1. NaPrS2 in R-3m: DFT-r2SCAN (remark: 4f levels left out) hull distance 0.0 meV/atom, ρ 3.80 g/cc
2. Nb3Ru4Cu in I4/mmm: DFT-r2SCAN Drude plasma energy ħΩ_p 2.73 eV, square root of the mean-square Fermi velocity 3.69 ×10⁵ m/s, product of electrical resistivity ρ and carrier mean free path λ 29.1 ×10⁻¹⁶ Ω m², minimum plasma frequency 2.70 eV, max. plasma freq. 2.77 eV, product of resistivity and electron mean free path along the most favourable axis 28.7 ×10⁻¹⁶ Ω m²
3. Ti2CrMn5B2 in P4/mbm: DFT-r2SCAN closest Mn–B contact distance 2.12 angstrom, closest Cr–Mn contact distance 2.46 angstrom, closest Ti–Mn contact distance 2.55 angstrom
4. Ca2MgSi2 in C2/m: DFT-r2SCAN mean net atomic charge of Ca from Bader analysis 1.34 e, mean net atomic charge of Mg from Bader analysis 1.47 e, mean net atomic charge of Si from Bader analysis -2.08 e